r2SCAN-L run on MnCr2GeS6 [R3], R3 ordered phase, 25% dissimilar pairs (remark: doubtful: it includes the strain energy of another functional's geometry) finished: energy relative to the R3 order with 100% unlike pairs = -6.923 meV/atom
GGA-PBEsol run on LiCu4S4 [P-3m1] finished: volume = 15 Å³ per atom
GGA-PBEsol run on Pd8AgAu [P2/m] finished: bulk modulus = 192 GPa
HISS run on La3NbO7 [Pnma], -1.2% biaxial strain in the (100) plane finished: computed band gap = 5.1 eV [experiment: unstrained La3NbO7 (phase not stated): band gap 3.9 eV (powder)]
r²SCAN run on MgTiSi2O7 [C2] finished: lattice constant a = 6.440 Å, lattice constant b = 8.128 Å, lattice constant c = 4.658 Å, density = 3.374 g/cm³, mean distance to the nearest neighbour = 1.686 Å, β of the conventional cell = 104.1 °
GGA-PBEsol run on HfGeSi2O8 [P3], +0.8% biaxial strain in the (0001) plane (remark: doubtful) finished: hole mass (harmonic mean over directions) = 2.367 m_e
HSE run on Cu3AuZn [C2/c] finished: volume = 14 Å³ per atom
PET-MAD-S 1.6 (machine-learned potential) run on CaInCl6 [Fm-3m] finished: bulk modulus = 27 GPa